Formula & System & Functional & Remark & Result \\
\hline
Zr(NMe2)4 adsorbed on bare InP(110) & associative (non-dissociative) adsorption at 0.68 nm⁻² & RPBE-D3//r2SCAN+rVV10 & the same calculation in r2SCAN+rVV10 missed its lab check & Ead (negative values indicate attraction to the surface) -1.62 eV \\
Ni/Si-terminated NiSi(111) with one Si atom 2.5 Å below the surface replaced by Hf & indexed with b < a < c & RPBE on rescaled rev-vdW-DF2 geometries & the same calculation in rev-vdW-DF2 missed its lab check on pure metals & ΔE_sub (Hf from Hf(s), Si to Si(s)) 0.11 eV; E_seg (vs. equivalent site 4.9 Å deep, negative when this site is preferred) -0.38 eV \\